DFT results

| formula | case | functional | remark | initial-state zinc 1s core-electron binding energy minus its mean value in the film without defects [eV] | initial-state ΔBE(Zn 1s) vs. the same atom without the defect [eV] |
|---|---|---|---|---|---|
| In-Ga-Zn oxide (amorphous, 1:2:1 metal atomic ratio) | Zn atom (bonded to 5 O; 3.79 Å from the defect) at an O vacancy holding one H (charge -1; as H on metal; the missing O was bonded to 3 In and 1 Ga; nearest metals Ga at 2.3 Å, In at 2.3 Å, In at 2.4 Å, In at 2.5 Å and Zn at 3.1 Å) | r2SCAN | not checked against measurements; a learned potential made the glass; it may ionize in a larger cell; metals trap two of the electrons, and in HSE06 such forms are almost never as stable as charge +1; includes a lasting rearrangement of the glass; without the cell's charged background, about 0.2 eV higher per unit of positive charge; with the core hole its sign may differ | -0.40 | 0.17 |
| amorphous InGaZnO4 (cooled at 3 K/ps) | Zn atom (bonded to 4 O; 2.32 Å from the defect) at interstitial H (charge -1; as a hydroxyl; nearest metals Zn at 2.3 Å, Zn at 2.6 Å, Zn at 2.6 Å, In at 2.7 Å and Zn at 2.9 Å) | r2SCAN | not checked against measurements; a learned potential made the glass; metals trap two of the electrons, and in HSE06 such forms are almost never as stable as charge +1; includes a lasting rearrangement of the glass; without the cell's charged background, about 0.2 eV higher per unit of positive charge; with the core hole its sign may differ | 0.09 | 0.04 |
| In-Ga-Zn oxide (amorphous, 1:3:2 metal atomic ratio) | Zn atom (bonded to 4 O; 3.87 Å from the defect) at an O vacancy holding one H (charge +1; as H on metal; the missing O was bonded to 2 Ga and 1 Zn; nearest metals Ga at 1.9 Å, Zn at 1.9 Å, Ga at 2.4 Å, Ga at 3.7 Å and Zn at 3.9 Å) | r2SCAN | not checked against measurements; a learned potential made the glass; without the cell's charged background, about 0.2 eV higher per unit of positive charge; with the core hole its sign may differ | -0.39 | 0.07 |
| In-Ga-Zn oxide (amorphous, 1:3:6 metal atomic ratio) | Zn atom (bonded to 4 O; 2.70 Å from the defect) at interstitial H (charge -1; as H on metal; nearest metals Zn at 1.7 Å, Zn at 1.7 Å, Ga at 2.6 Å, Zn at 2.7 Å and Ga at 3.0 Å) | r2SCAN | not checked against measurements; a learned potential made the glass; usually not the lowest form at this charge; without the cell's charged background, about 0.2 eV higher per unit of positive charge; with the core hole its sign may differ | 0.36 | 0.00 |
| In-Ga-Zn oxide (amorphous, 1:4:1 metal atomic ratio) | Zn atom (bonded to 4 O; 3.45 Å from the defect) at interstitial H (charge +1; as a hydroxyl; nearest metals In at 2.4 Å, Ga at 2.5 Å, Ga at 2.6 Å, Ga at 2.8 Å and Ga at 3.0 Å) | r2SCAN | not checked against measurements; a learned potential made the glass; without the cell's charged background, about 0.2 eV higher per unit of positive charge; with the core hole its sign may differ | -0.18 | 0.13 |
| In-Ga-Zn oxide (amorphous, 5:1:6 metal atomic ratio) | Zn atom (bonded to 4 O; 3.86 Å from the defect) at interstitial H (charge -1; as H on metal; nearest metals Zn at 1.7 Å, Zn at 1.7 Å, Zn at 1.8 Å, In at 2.9 Å and Zn at 3.3 Å) | r2SCAN | not checked against measurements; a learned potential made the glass; usually not the lowest form at this charge; includes a lasting rearrangement of the glass; without the cell's charged background, about 0.2 eV higher per unit of positive charge; with the core hole its sign may differ | -0.05 | 0.01 |
| In-Ga-Zn oxide (amorphous, 1:1:2 metal atomic ratio) | Zn atom (bonded to 4 O; 3.84 Å from the defect) at an O vacancy (charge 0; the missing O was bonded to 1 In, 1 Ga and 2 Zn; nearest metals Zn at 1.6 Å, In at 1.9 Å, Zn at 2.3 Å, Ga at 2.5 Å and Zn at 3.2 Å) | r2SCAN | not checked against measurements; a learned potential made the glass; it may ionize in a larger cell; includes a lasting rearrangement of the glass; with the core hole its sign may differ | 0.33 | 0.17 |
| amorphous In-Zn oxide (In:Zn = 1:3) | Zn atom (with a share of the trapped electrons; neighbours O at 1.95, 1.98 and 2.10 Å; nearest metal Zn at 2.51 Å; 1.63 Å from the defect) at an O vacancy (charge 0; the missing O was bonded to 2 In and 2 Zn; nearest metals Zn at 1.6 Å, In at 2.0 Å, Zn at 2.2 Å, In at 2.6 Å and Zn at 2.7 Å) | r2SCAN | not checked against measurements; a learned potential made the glass; it may ionize in a larger cell; with the core hole its sign may differ | 0.84 | 0.82 |
| amorphous indium zinc oxide with an atomic In:Zn ratio of 1:1 | Zn atom (bonded to 4 O; 2.74 Å from the defect) at an O vacancy (charge 0; the missing O was bonded to 1 In and 3 Zn; nearest metals Zn at 1.5 Å, Zn at 1.7 Å, Zn at 1.7 Å, Zn at 2.7 Å and In at 3.0 Å) | r2SCAN | not checked against measurements; a learned potential made the glass; it may ionize in a larger cell; includes a lasting rearrangement of the glass; with the core hole its sign may differ | -0.22 | -0.34 |
| In-Ga-Zn oxide (amorphous, 3:1:2 metal atomic ratio) | Zn atom (bonded to 4 O; to 5 O without the defect; 3.88 Å from the defect) at an O vacancy (charge +2; the missing O was bonded to 2 In, 1 Ga and 1 Zn; nearest metals In at 2.1 Å, In at 2.3 Å, Ga at 2.4 Å, Zn at 2.9 Å and Ga at 3.3 Å) | r2SCAN | not checked against measurements; a learned potential made the glass; includes a lasting rearrangement of the glass; without the cell's charged background, about 0.2 eV higher per unit of positive charge; with the core hole its sign may differ | -0.06 | -0.18 |
| In-Ga-Zn oxide (amorphous, 1:1:4 metal atomic ratio) | Zn atom (bonded to 4 O and 1 H; to 4 O without the defect; 1.89 Å from the defect) at an O vacancy holding one H (charge +1; as H on metal; the missing O was bonded to 2 Ga and 1 Zn; nearest metals Zn at 1.9 Å, Ga at 1.9 Å, Ga at 1.9 Å, Ga at 3.2 Å and Ga at 3.4 Å) | r2SCAN | not checked against measurements; a learned potential made the glass; without the cell's charged background, about 0.2 eV higher per unit of positive charge; with the core hole its sign may differ | 0.83 | 0.76 |
| In-Ga-Zn oxide (amorphous, 2:1:2 metal atomic ratio) | Zn atom (bonded to 4 O; 3.79 Å from the defect) at an O vacancy holding one H (charge -1; as H on metal; the missing O was bonded to 1 In, 1 Ga and 1 Zn; nearest metals Ga at 1.9 Å, Zn at 1.9 Å, In at 2.2 Å, In at 3.5 Å and Ga at 3.5 Å) | r2SCAN | not checked against measurements; a learned potential made the glass; it may ionize in a larger cell; metals trap two of the electrons, and in HSE06 such forms are almost never as stable as charge +1; without the cell's charged background, about 0.2 eV higher per unit of positive charge; with the core hole its sign may differ | 0.13 | 0.02 |